Simulation summary

PtAl2 (Fm-3m, no. 225), free-standing wire, 0.47 nm across and running along [100],, 6 atoms per unit cell, composition Al4Pt2; RPBE on rescaled r²SCAN geometries (remark: this method missed its lab check on elements' work functions); Φ 4.21 eV
a-InGaZnO (In:Ga:Zn = 4:2:3) with one O atom replaced by F, on the oxygen site formerly bound to gallium at 1.88 Å, zinc at 2.05 and 2.06 Å and indium at 2.41 Å; HISS (remark: a learned potential made the glass; not checked against measurements; one site in one model); Fermi level, counted upwards from the conduction band minimum, at which the ion takes two electrons and parts into a neutral O vacancy and a distant ion (charge +1) 0.34 eV
non-crystalline Ga-Zn oxide of metal composition Ga:Zn = 2:1, O atom (bonded to 2 Ga and 1 Zn; 3.63 Å from the defect) at an O vacancy holding one H (charge -1; as H on metal; the missing O was bonded to 2 Ga and 1 Zn; nearest metals Ga at 1.8 Å, Ga at 1.9 Å, Ga at 3.1 Å, Ga at 3.1 Å and Zn at 3.3 Å); r2SCAN meta-GGA (remark: not checked against measurements; a learned potential made the glass; metals trap two of the electrons; without the cell's charged background, about 0.2 eV higher per unit of positive charge; with the core hole its sign may differ); initial-state contribution to the O 1s binding energy shift from the average over O atoms in the defect-free film -0.01 eV; O 1s binding energy shift in the initial-state approximation, relative to the same atom without the defect -0.19 eV
a-HfSiO4, reaction Si-O + NH3 → Si-NH2 + H-O of one molecule with one Si-O bond, representative scissile bond of 1.62 Å, attacked Si center 4-fold coordinated by O, departing O 2-fold by Si with a bond angle of 133°; transition-state theory on r²SCAN+rVV10 (remark: not checked against measurements; a learned potential made the glass; other bonds change too; the search is unsure in glasses with a metal; a higher saddle may lie on the way; the search may have missed a lower form; no tunnelling or back reaction); common logarithm of the rate per bond in s⁻¹ at sorption equilibrium with 1 bar of gas at 400 °C -1.0; common logarithm of the rate per bond in s⁻¹ at sorption equilibrium with 1 bar of gas at 900 °C 1.6
GaN, Pt_i center, charge +3, spin 1/2, about C1 symmetry, nucleus: N with 4 Ga at 1.96 to 2.03 Å and 1 Pt at 2.39 Å, 2.39 Å from the atom with the most spin; HSE06 hybrid DFT (remark: this charge is never the stable one; the sign means little, as η is near 1); quadrupolar coupling constant CQ for nitrogen-14 1.35 MHz; quadrupole asymmetry parameter 0.98
non-crystalline In-Zn oxide of metal composition In:Zn = 2:1, O atom (neighbours Zn at 1.98 Å (which has 4 O), In at 2.15 Å (5 O), In at 2.21 Å (6 O), In at 2.22 Å (5 O)), pristine structure from quench run 8, 1 eV line broadening, absolute energy scale set by the measured peak of ZnO; LAK with a full core hole on r²SCAN geometries (remark: not checked against measurements; a learned potential made the glass); peak absorption cross section at the oxygen K edge (1st peak out of 3) 1.00 Mb; peak absorption cross section at the oxygen K edge (2nd peak out of 3) 0.87 Mb; maximum cross-section of the 3rd of 3 peaks in the O K-edge absorption spectrum 0.45 Mb
gas-phase silylation ScCp2Cl + SiH4 → Sc(SiH3)CpCl + CpH; PW6B95-D3(BJ)//ωB97X-D3(BJ) (remark: not checked against measurements; the saddle lies below the separated products); ΔH‡ (298 K, singlet path, vs. separated reactants) 129.2 kJ mol⁻¹
Si₂=N• dangling bond with added H near the polar-face Si3N4/Al0.25Ga0.75N interface, a-Si3N4/Al0.25Ga0.75N(000-1) N-face, interface 2, 3.4 Å into the a-Si3N4; HSE06 hybrid DFT (remark: one site in one model); spin-only total magnetic moment of the supercell, charge state 0 0.00 μB
thermal ALD of NiSi from sequential Ni(CH2CHCH2)2, SiCl4 and H2 pulses, in that order, on mixed Ni/Si-terminated NiSi(010) (b < a < c axis setting), doses: 10 Pa for 2 s then 100 Pa for 10 s then 100 Pa for 10 s, with 5 s purges; a mean-field microkinetic model on r²SCAN+rVV10//rev-vdW-DF2 (worse than guessing on published processes) (remark: this model missed its lab check; growth from the precursor alone may be false; the precursor already loosens a ligand as it lands; the model has no sink for the precursor's carbon, so any that stays limits growth; saturation is unsure, as dense layers rebuild the surface; unlimited, CVD-like growth from an endless supply of gas, off the film's composition, with solid C favoured); net growth per cycle (GPC) of Ni at 300 °C 39 atoms/nm²; net growth per cycle (GPC) of Si at 300 °C 0.00 atoms/nm²; net growth per cycle (GPC) of Ni at 400 °C 2200 atoms/nm²; net growth per cycle (GPC) of Si at 400 °C 0.092 atoms/nm²
monoclinic HfO2 (P21/c), Zr on Hf's site next to interstitial Cu, charge +2, spin 1/2, about C1 symmetry, nucleus: Cu with 4 O at 1.90 to 1.91 Å and 2 Hf at 2.55 Å, part of the defect and with the most spin; r²SCAN on HSE06 geometries (remark: transition-metal guests' couplings missed their lab check; the orbital term is left out, and may be large); anisotropic part (A∥ − A_iso)/2 of the ⁶³Cu hyperfine interaction -226 MHz
La/P co-substituted Pca2₁ Hf0.5Zr0.5O2 (La on 6.25% of cation sites, P on 6.25% of cation sites), unstressed, a single quasi-random Hf14Zr14La2P2O64 supercell, uniform P reversal in which polar and spacer layers trade places; r²SCAN+rVV10 (remark: the polar phase is strongly distorted; a more distorted form of the stress-free polar phase is lower); mean distance moved by the anions relative to the cations 0.462 angstrom; mean effective charge of an anion over its switching displacement -1.99 e
AuAl2 (Fm-3m, no. 225), C at a vacancy of Au near Au on Al's site; r2SCAN meta-GGA; point-defect relaxation volume from a 192-site supercell calculation -9.4 Å^3; nearest defect atom–Al distance 2.08 angstrom; Bader charge on the C point-defect atom -2.55 e